Calculations on Pd on Ti's site in rutile TiO2 (P42/mnm) with r2SCAN meta-GGA yield a QTAIM charge of the Pd atom with the defect in the 0 charge state of 1.60 e, a QTAIM charge of the Pd atom with the defect in the -1 charge state of 1.41 e, a QTAIM charge of the Pd atom with the defect in the -2 charge state of 1.20 e, a QTAIM charge of the Pd atom with the defect in the -3 charge state of 1.05 e and a QTAIM charge of the Pd atom with the defect in the -4 charge state of 0.86 e. Calculations on a Zn atom (bonded to 5 O; to 4 O without the defect; 2.76 Å from the defect) at interstitial H (charge +1; as a hydroxyl; nearest metals Ga at 2.3 Å, Zn at 2.6 Å, Zn at 2.8 Å, Ga at 3.3 Å and In at 3.5 Å) in low-density a-InGaZnO4 (ρ = 5.24 g/cm³) with r2SCAN meta-GGA (remark: such values missed their lab check; a learned potential made the glass) yield a ⁶⁷Zn quadrupole coupling constant (C_Q) of 8.6 MHz and an EFG asymmetry parameter η of 0.51. Calculations on Cl2 adsorbed on bare cubic TaN(100), distorted (coverage 0.65 per nm², reacted: split into 2 × Cl (on Ta), 1 Cl-Cl bond opened) with RPBE (remark: the thin slab distorts; the surface is metastable, as it has a lower form) yield a shortest bond length between an Cl atom of the adsorbate and an Ta atom of the surface of 2.38 angstrom. Calculations on the etch step SF6(g) → F (on 1 Pd) + F (on 3 Pd) + SF4 (on 1 Pd), where the SF4 is held only through its F, with no bond from its S to the surface (SF6 breaking its S-F bond) on clean Pd(111) surface (1.05 nm² cell) with transition-state theory on rev-vdW-DF2//r2SCAN+rVV10 (remark: not checked against measurements; its electronic state is in doubt) yield a log10 r (r in s⁻¹ per free site) from the gas phase at 1 Torr, 25 °C of -1.1, a log10 r (r in s⁻¹ per free site) from the gas phase at 1 Torr, 250 °C of 1.3, a log10 r (r in s⁻¹ per free site) from the gas phase at 1 Torr, 600 °C of 3.0, a log10 of the kinetic constant in s⁻¹ for the adsorbed molecule passing over the barrier at 25 °C of 6.6 and a log10 of the kinetic constant in s⁻¹ for the adsorbed molecule passing over the barrier at 250 °C of 9.9. With ωB97M-V//ωB97X-D3(BJ), we obtain for Cl⁻ production by DEA to gas-phase TaF4Cl with TaF4 as the neutral fragment (remark: not checked against measurements) a thermochemical reaction threshold ΔE(0 K) of 0.66 eV. With ωB97M-V/C-PCM//B3LYP-D4, we obtain for the breaking of the W-O bond in a cluster model of WO3, WO2(OH)-OWO2OH, by HF with H3O⁺ participation in the aqueous phase (3 further explicit waters, etchant at 1 mol/L, its parts already together, an alternative to the lowest path found, a path on which the metal first binds the new group) (remark: this method missed its lab check; the metal has fewer neighbors than in many solids, so may react far more easily than its film; the metal may hold too few waters; ωB97M-V's barriers on metals are below measured ones; forms with a further bridge, which can be much lower, were left out) an activation free energy at 25 °C (largest rise from the reactants or any earlier minimum) of 55.0 kJ/mol. With rev-vdW-DF2, we obtain for an adlayer of C2H5 on Al-terminated RuAl(100) (1.07 nm² cell) (remark: not checked against measurements; a forced packing, past saturation) an E_form per adsorbate (mean, 10.2 nm⁻², reference states CH4(g), H2(g)) of 1.91 eV and an E_form per adsorbate (mean, 11.2 nm⁻², reference states CH4(g), H2(g)) of 2.29 eV. Calculations on P42/nmc-phase ZrO2 (tetragonal) (clamped to the polar phase's (011) plane at -2% biaxial strain, in its own lowest orientation) with DFT (PBEsol) (remark: the same calculation in r2SCAN+rVV10 missed its lab check; functionals disagree widely) yield a mean strain-clamped static permittivity, electronic plus ionic of 58.4, an out-of-plane static permittivity at fixed strain, fourfold axis in plane of 113.4, a smallest principal component of the clamped static dielectric tensor of 19.8, an intermediate principal static dielectric constant at constant strain of 41.8 and an ε_max^S (static, largest principal value) of 113.4. With r2SCAN+rVV10, we obtain for CF4 adsorbed on the hydroxylated (-111) surface of monoclinic HfO2 carrying 2.3 terminal OH, 2.3 bridging OH and 2.3 H2O per nm² (coverage 0.76 per nm², intact) (remark: not checked against measurements) an electronic adsorption energy ΔE_ads, exothermic negative of -0.34 eV. Calculations on the reaction C6H6* → cyclo[CCHCHCHCHCH]* + H* on Mo(111) with RPBE//rev-vdW-DF2 (remark: not checked against measurements) yield a ΔE of reaction with adsorbates at infinite separation of 0.18 eV. With r2SCAN-D4/SMD//B3LYP-D4, we obtain for the aqueous cleavage of the Si-O bond of Si(CH3)3-OSi(OH)3 (a cluster model of a silylated oxide or low-k film) by water (helped by NH3) (3 further explicit waters, etchant at 1 mol/L, direct path with no adduct) (remark: this method missed its lab check) a Gibbs energy change ΔG for forming the prereaction complex from the separated reactants at 25 °C of 1.7 kJ/mol, a Gibbs energy of the transition state relative to the separated reactants (Si-O forms, Si-O breaks and H transfer, 25 °C) of 82.2 kJ/mol and a Gibbs free energy change from the separated reactants to the product complex at 25 °C of 11.8 kJ/mol. Calculations on a surface Rh atom (bonded to 9 Rh, and to C of the adsorbate; level with the adsorbate-free surface's top heavy atom; one of 6 alike) beside reacted InMe3 (split into CH3In (on Rh) and 2 × CH3 (on Rh)) on clean Rh(111) surface (coverage 1.01 per nm²) with r2SCAN+rVV10 (remark: other products may be lower) yield a Rh-Rh bond length (min) of 2.65 angstrom, a d_max(Rh–Rh) of 2.71 angstrom and a Rh–C(ads) bond length of 2.26 angstrom. Calculations on a short-circuited Rh(001)/PbTiO3(001)/Rh(001) capacitor with a tetragonal P4mm film (17 cation planes thick, ending in PbO, fcc Rh strained to fit the film, abrupt single-domain model, at the interface that the polarization points toward) with r2SCAN+rVV10 (remark: not checked against measurements) yield a Pb(film)–Rh(electrode) contacts per unit interface area of 6.6 per nm², a min. contact length (film Pb to electrode Rh) of 2.65 angstrom and an average length of interfacial contacts between Pb atoms of the film and Rh atoms of the electrode of 2.65 angstrom. Calculations on the reaction Si-H* + Si3H8 → Si-SiH3* + SiH3(SiH3) on Si(100) (2×1) reconstructed surface with every dimer atom capped by one H (1.18 nm² cell) with optB88-vdW//r2SCAN+rVV10 (remark: r2SCAN+rVV10 missed its lab check on barriers) yield an activation energy from the adsorbed state of 2.28 eV and a transition-state level, with the zero of energy at the separated reactants of 1.69 eV. Calculations on O at the (10-12)[1-210] symmetric tilt grain boundary in hcp Ru (one solute atom per 0.69 nm²) with RPBE (remark: the same calculation in r2SCAN missed its lab check) yield a ΔE_seg for the lowest-energy segregation site, bulk Ru interstitial reference (negative = attractive) of -1.19 eV. Calculations on Si-doped monoclinic ZrO2 (P21/c) with 6.25% of cation sites substituted (clamped to the polar phase's (111) plane at -1% biaxial strain, in its own lowest orientation, one quasi-random Zr30Si2O64 cell) with r2SCAN+rVV10 (remark: not checked against measurements; the monoclinic phase is strongly distorted) yield an energy relative to the polar o-phase (Pca2_1) film of 12.4 meV per formula unit. With HSE06 hybrid DFT, we obtain for an O vacancy (charge +1; the missing O was bonded to 1 In and 3 Zn; nearest metals Zn at 1.9 Å, Zn at 2.4 Å, In at 2.4 Å, Zn at 2.5 Å and In at 3.3 Å) in amorphous indium-zinc oxide (2:1 In:Zn) (remark: not checked against measurements; a learned potential made the glass) an energy measured from the midpoint of the two neighbouring charge states' energies (never thermodynamically stable if positive) of 1.22 eV. Calculations on a Zn atom (bonded to 4 O and 1 H; to 4 O without the defect; 1.82 Å from the defect) at interstitial H (charge -1; as H on metal; nearest metals In at 1.8 Å, Zn at 1.8 Å, In at 2.8 Å, Zn at 2.8 Å and Zn at 3.0 Å) in a-InGaZnO (In:Ga:Zn = 3:1:2) with LAK on r2SCAN geometries (remark: such values missed their lab check; a learned potential made the glass; usually not the lowest form at this charge; includes a lasting rearrangement of the glass) yield a ⁶⁷Zn quadrupole coupling constant (C_Q) of -24.2 MHz. With r2SCAN meta-GGA, we obtain for Er-doped wurtzite AlN with Er on 16.7% of cation sites (stress-free, one quasi-random Al40Er8N48 cell, lowest unconstrained path found for polarization reversal in 48 formula units) (remark: not checked against measurements) a transition-state energy for polarization switching, relative to the initial polar state of 63.4 meV per formula unit. With ωB97M-V/SMD//B3LYP-D4 with no outer waters, we obtain for [Pt(OH)3(H2O)]⁻ in aqueous solution (square planar, singlet) an ε_HOMO of -8.233 eV, an E_LUMO (possibly a diffuse state) of 0.882 eV, a ΔG_solv (implicit solvent) of -353.9 kJ/mol and an electric dipole moment with respect to the center of mass of 8.00 D. Calculations on an N atom (in C8H26N4Zr; bonded to 2 C and Zr; one of 2 alike) of reacted Zr(NMe2)4 (turned into C8H26N4Zr (with H2 from the slab, on O)) on 4H-SiC(0001), with one OH on each top Si atom (coverage 1.02 per nm²) with PBEsol ΔSCF on r2SCAN+rVV10 geometries (remark: not checked against measurements; an idealized termination; other products may be lower) yield a N 1s core-electron binding energy shift (ΔCEBE) from N attached to 2 C and one Zr in gaseous Zr(N(CH3)2)4 of -0.43 eV. Calculations on Ti(CH3CH(CH3)O)2 adsorbed on Si-terminated C54-TiSi2(111) with RPBE//rev-vdW-DF2 (remark: the same calculation in rev-vdW-DF2 missed its lab check) yield an E_form using solid Ti and CH4, H2O and H2 gases as references of 3.02 eV. With DFT-LDA, we obtain for wurtzite AlN with B on 16.7% of the cation sites ((0001) film at +1% biaxial strain, one quasi-random Al40B8N48 cell, single domain) (remark: not checked against measurements) a second-order elastic constant C11 of 408 GPa, a second-order elastic constant C12 of 137 GPa, a second-order elastic constant C13 of 122 GPa, a second-order elastic constant C33 of 372 GPa and a second-order elastic constant C44 of 131 GPa. With unimolecular rate theory on ωB97M(2)//PBE0-D3(BJ), we obtain for gaseous CH2CHNH2 (10 Pa in 100 Pa of N2) (remark: the same calculation in ωB97M-V missed its lab check on main-group rates; faster routes may be missing) an upper-limit log10 k_tot (k_tot in s⁻¹), single-step unimolecular dissociation, all channels, 100 °C of -35.9, an upper-limit log10 k_tot (k_tot in s⁻¹), single-step unimolecular dissociation, all channels, 200 °C of -24.9, an upper-limit log10 k_tot (k_tot in s⁻¹), single-step unimolecular dissociation, all channels, 300 °C of -17.7 and an upper-limit log10 k_tot (k_tot in s⁻¹), single-step unimolecular dissociation, all channels, 400 °C of -12.6. Calculations on O vacancy decorated with 2 F atoms near the amorphous SiO2/amorphous InGaZnO4 interface (0.8 Å into the amorphous InGaZnO4 from interface 1) with HSE06 hybrid DFT (remark: one site in one model; not checked against measurements) yield a total binding energy with respect to 2 isolated F atoms (positive = stable), with the charge state held at 0 of 10.35 eV. With ωB97M-V//r2SCAN+rVV10, we obtain for the etch reaction NiCl2(s) + 2 THF(g) → NiCl2(THF)2(g) of bulk NiCl2 (R-3m) (remark: only r2SCAN+rVV10 has a lab check's verdict) an overall ΔE per removed atom of 0.56 eV. With LC-ωPBE-D3(BJ)/SMD//B3LYP-D4, we obtain for the aqueous cleavage of the Si-B bond of SiH2(OH)-BH3⁻ (a cluster model of boron-doped silicon) by HF2⁻ (3 further explicit waters, etchant at 1 mol/L, direct path with no adduct) (remark: this method missed its lab check; the change with temperature is unreliable; continuum solvation is poor at so high a charge) a base-10 logarithm of the per-bond Eyring rate in s⁻¹ at 80 °C and an etchant concentration of 1 mol L⁻¹ of -5.4. With collision theory for hard spheres 5 Å across, we obtain for the gas-phase ligand exchange Ti(CH3)2Cp2 + AlH3 → TiH(CH3)Cp2 + AlH2(CH3) (remark: not checked against measurements; no saddle was found, and the real rate may be far lower) a log10 of the upper-bound bimolecular rate constant in cm³/(molecule·s) at 100 °C (high-pressure limit) of -9.4, a log10 of the upper-bound bimolecular rate constant in cm³/(molecule·s) at 200 °C (high-pressure limit) of -9.3, a log10 of the upper-bound bimolecular rate constant in cm³/(molecule·s) at 300 °C (high-pressure limit) of -9.3 and a log10 of the upper-bound bimolecular rate constant in cm³/(molecule·s) at 400 °C (high-pressure limit) of -9.2. Calculations on SiBr3CH3/t-WSi2(112) (Si-terminated) with rev-vdW-DF2 yield a C–H bond length in the adsorbate of 1.10 angstrom, a C–Si bond length in the adsorbate of 1.85 angstrom and a largest Si-Br bond length inside the adsorbate of 2.24 angstrom. Calculations on an In atom (neighbours O at 2.04, 2.05, 2.05 and 2.15 Å; nearest metal Ga at 3.10 Å; 4.89 Å from the defect) at an O vacancy (charge +1; the missing O was bonded to 1 In and 2 Ga; nearest metals In at 1.9 Å, Ga at 1.9 Å, Ga at 2.3 Å, Ga at 3.1 Å and Ga at 3.7 Å) in amorphous indium-gallium oxide (1:2 In:Ga) with r2SCAN meta-GGA (remark: a learned potential made the glass; this form is never the stable one in HSE06) yield a site-projected s spin magnetisation (PAW sphere) of 0.004 electrons, a p spin population ρp inside the atom's PAW sphere of 0.001 electrons and a d spin density integrated over the atom's PAW sphere of 0.000 electrons. Calculations on the surface dissociation step AlFI* + * → AlF* + I* on Al/Co-terminated CoAl(110) with rev-vdW-DF2 yield a dTS(Al-I), breaking bond of 4.28 angstrom, a ν_imag of the transition state (magnitude, slab frozen) of 47 cm⁻¹, a q_Bader(ads) at the TS of 0.41 e and a ZPE(TS) − ZPE(reactant state) of -0.01 eV. Calculations on MoO2Cl2 adsorbed on a full inhibitor layer of acetylacetone (enol) (bound by Hacac → C5H7O2* + ½ H2; 2.4 per nm²) on clean Pt(111) surface (1.67 nm² cell) with transition-state theory on rev-vdW-DF2//r2SCAN+rVV10 (remark: not checked against measurements; with estimated vibrations) yield a log10(k_des/s⁻¹) for molecular desorption at 250 °C of 12.2.